r2SCAN gives Sc₂ZnN in Cmcm a resistivity times mean free path of 21.1 10⁻¹⁶ Ω m², a resistivity times mean free path, along the best axis of 10.2 10⁻¹⁶ Ω m², a resistivity times mean free path, along the worst axis of 89.6 10⁻¹⁶ Ω m² and a spin polarisation of the current, negative for the minority spin of 0.00 %.

r2SCAN gives Y₄AsTe₃ in Cmmm a resistivity times mean free path of 27.5 10⁻¹⁶ Ω m², a resistivity times mean free path, along the best axis of 24.7 10⁻¹⁶ Ω m², a resistivity times mean free path, along the worst axis of 33.4 10⁻¹⁶ Ω m² and a spin polarisation of the current, negative for the minority spin of 0.00 %.

r2SCAN predicts that Ti₃MoAl₂ in P3̄m1 has a resistivity times mean free path of 43.2 10⁻¹⁶ Ω m², a resistivity times mean free path, along the best axis of 42.7 10⁻¹⁶ Ω m², a resistivity times mean free path, along the worst axis of 44.3 10⁻¹⁶ Ω m² and a spin polarisation of the current, negative for the minority spin of 0.00 %.

r2SCAN+rVV10 predicts that Na12LiTl6 in R-3 has a resistivity times mean free path of 33.8 10⁻¹⁶ Ω m², a resistivity times mean free path, along the best axis of 33.7 10⁻¹⁶ Ω m², a resistivity times mean free path, along the worst axis of 33.9 10⁻¹⁶ Ω m² and a spin polarisation of the current, negative for the minority spin of 0.00 %.